Simulation summary

lutetium niobate (LuNbO4) in No. 141; r2SCAN meta-GGA (remark: doubtful); mean distance from Nb to its 4 nearest neighbours: 1.842 Å